First-principles data

Compound  Space group  System  Method  C<sub>Q</sub>(⁶⁹Ga) [MHz]  Atomic spin population (Voronoi partitioning) [electrons]
GaN (gallium nitride)  -  nearest-neighbor Mn<sub>Ga</sub>–Ge<sub>Ga</sub> pair, charge 0, spin 5/2, about C1 symmetry, nucleus: Ga with 4 N at 1.90 to 1.96 Å, 3.18 Å from the atom with the most spin  PBEsol on HSE06 geometries  -11.2  0.015
β-gallium oxide  C2/m  Ti<sub>Ga</sub> defect, charge 0, spin 1/2, on the Ga site with 6 O at a mean 2.00 Å, about Cs symmetry, nucleus: Ga with 4 O at 1.83 to 1.86 Å, 3.45 Å from the atom with the most spin, mean of 2 alike  PBEsol on HSE06 geometries  14.9  0.001